Calculated properties

compound	case	method	remark	result
a-InGaO (In:Ga = 1:5)	H on metal at an O vacancy holding one H (charge -1; with two electrons trapped on metals)	HSE06 on r2SCAN geometries	such values missed their lab check, which had only other elements; a learned potential made the glass; some sites may ionize in a larger cell; some sites aren't minima in HSE06; some sites include a lasting rearrangement of the glass; most sites are probably less stable than at charge +1	size of the quadrupole coupling C_Q of ²H (mean over the 8 sites where it's bonded to 1 In and 1 Ga) 0.073 MHz
a-InZnO (In:Zn = 1:2)	hydroxyl's H at interstitial H (charge -1; with two electrons trapped on metals)	HSE06 on r2SCAN geometries	such values missed their lab check, which had only other elements; a learned potential made the glass; most sites may ionize in a larger cell; most sites include a lasting rearrangement of the glass; most sites are probably less stable than at charge +1	size of the quadrupole coupling C_Q of ²H (mean over 29 sites) 0.248 MHz; size of the quadrupole coupling C_Q of ²H (lowest of 29 sites) 0.139 MHz; size of the quadrupole coupling C_Q of ²H (highest of 29 sites) 0.320 MHz; scatter (1σ) of the size of the quadrupole coupling C_Q of ²H (over 29 sites) 0.048 MHz; size of the quadrupole coupling C_Q of ²H (mean over the 5 sites where its O is bonded to 2 In and 1 Zn) 0.208 MHz; size of the quadrupole coupling C_Q of ²H (mean over the 4 sites where its O is bonded to 1 In and 1 Zn) 0.262 MHz
amorphous In-Ga-Zn-O (In:Ga:Zn = 2:3:1)	H on metal at an O vacancy holding two H (charge +2)	LAK on r2SCAN geometries	such values missed their lab check, which had only other elements; a learned potential made the glass; some sites include a lasting rearrangement of the glass	size of the quadrupole coupling C_Q of ²H (mean over 8 sites) 0.077 MHz; size of the quadrupole coupling C_Q of ²H (lowest of 8 sites) 0.064 MHz; size of the quadrupole coupling C_Q of ²H (highest of 8 sites) 0.106 MHz; scatter (1σ) of the size of the quadrupole coupling C_Q of ²H (over 8 sites) 0.014 MHz
a-InGaO (In:Ga = 1:1)	hydroxyl's H at interstitial H (charge +1)	LAK on r2SCAN geometries	such values missed their lab check, which had only other elements; a learned potential made the glass; some sites include a lasting rearrangement of the glass	size of the quadrupole coupling C_Q of ²H (mean over 32 sites) 0.220 MHz; size of the quadrupole coupling C_Q of ²H (lowest of 32 sites) 0.047 MHz; size of the quadrupole coupling C_Q of ²H (highest of 32 sites) 0.298 MHz; scatter (1σ) of the size of the quadrupole coupling C_Q of ²H (over 32 sites) 0.059 MHz; size of the quadrupole coupling C_Q of ²H (mean over the 5 sites where its O is bonded to 2 In) 0.251 MHz; size of the quadrupole coupling C_Q of ²H (mean over the 9 sites where its O is bonded to 2 In and 1 Ga) 0.207 MHz
amorphous In-Ga-Zn oxide (In:Ga:Zn = 2:1:2)	hydroxyl's H at interstitial H (charge -1; with two electrons trapped on metals)	HSE06 on r2SCAN geometries	such values missed their lab check, which had only other elements; a learned potential made the glass; most sites may ionize in a larger cell; some sites aren't minima in HSE06; most sites include a lasting rearrangement of the glass; most sites are probably less stable than at charge +1	size of the quadrupole coupling C_Q of ²H (mean over the 7 sites where its O is bonded to 2 In and 1 Zn) 0.226 MHz; size of the quadrupole coupling C_Q of ²H (mean over the 6 sites where its O is bonded to 1 In and 2 Zn) 0.260 MHz
a-GaZnO (Ga:Zn = 1:1)	hydroxyl's H at an O vacancy holding two H (charge +2)	HSE06 on r2SCAN geometries	such values missed their lab check, which had only other elements; a learned potential made the glass; some sites include a lasting rearrangement of the glass	size of the quadrupole coupling C_Q of ²H (mean over 8 sites) 0.270 MHz; size of the quadrupole coupling C_Q of ²H (lowest of 8 sites) 0.243 MHz; size of the quadrupole coupling C_Q of ²H (highest of 8 sites) 0.302 MHz; scatter (1σ) of the size of the quadrupole coupling C_Q of ²H (over 8 sites) 0.018 MHz; size of the quadrupole coupling C_Q of ²H (mean over the 3 sites where its O is bonded to 2 Ga) 0.275 MHz; size of the quadrupole coupling C_Q of ²H (mean over the 3 sites where its O is bonded to 3 Zn) 0.256 MHz
a-InGaZnO4 cooled at a rate of 3 × 10¹² K/s	hydroxyl's H at interstitial H (charge +1)	DFT-r2SCAN	such values missed their lab check, which had only other elements; a learned potential made the glass; some sites include a lasting rearrangement of the glass	size of the quadrupole coupling C_Q of ²H (mean over 33 sites) 0.232 MHz; size of the quadrupole coupling C_Q of ²H (lowest of 33 sites) 0.128 MHz; size of the quadrupole coupling C_Q of ²H (highest of 33 sites) 0.299 MHz; scatter (1σ) of the size of the quadrupole coupling C_Q of ²H (over 33 sites) 0.044 MHz; size of the quadrupole coupling C_Q of ²H (mean over the 3 sites where its O is bonded to 2 In) 0.247 MHz; size of the quadrupole coupling C_Q of ²H (mean over the 5 sites where its O is bonded to 2 In and 1 Zn) 0.271 MHz
a-InGaO (In:Ga = 3:1)	H on metal at an O vacancy holding two H (charge 0)	DFT-r2SCAN	such values missed their lab check, which had only other elements; a learned potential made the glass	size of the quadrupole coupling C_Q of ²H (mean over 16 sites) 0.070 MHz; size of the quadrupole coupling C_Q of ²H (lowest of 16 sites) 0.032 MHz; size of the quadrupole coupling C_Q of ²H (highest of 16 sites) 0.106 MHz; scatter (1σ) of the size of the quadrupole coupling C_Q of ²H (over 16 sites) 0.021 MHz; size of the quadrupole coupling C_Q of ²H (mean over the 6 sites where it's bonded to 2 In) 0.058 MHz; size of the quadrupole coupling C_Q of ²H (mean over the 7 sites where it's bonded to 1 In and 1 Ga) 0.082 MHz
amorphous In-Ga-Zn-O (In:Ga:Zn = 1:3:2)	H on metal at an O vacancy holding two H (charge 0)	HSE06 on r2SCAN geometries	such values missed their lab check, which had only other elements; a learned potential made the glass; some sites aren't minima in HSE06; some sites include a lasting rearrangement of the glass	size of the quadrupole coupling C_Q of ²H (mean over 16 sites) 0.074 MHz; size of the quadrupole coupling C_Q of ²H (lowest of 16 sites) 0.040 MHz; size of the quadrupole coupling C_Q of ²H (highest of 16 sites) 0.102 MHz; scatter (1σ) of the size of the quadrupole coupling C_Q of ²H (over 16 sites) 0.018 MHz
a-InZnO (In:Zn = 1:3)	hydroxyl's H at interstitial H (charge -1; with two electrons trapped on metals)	LAK on r2SCAN geometries	such values missed their lab check, which had only other elements; a learned potential made the glass; most sites may ionize in a larger cell; most sites include a lasting rearrangement of the glass; most sites are probably less stable than at charge +1	size of the quadrupole coupling C_Q of ²H (mean over the 7 sites where its O is bonded to 3 Zn) 0.233 MHz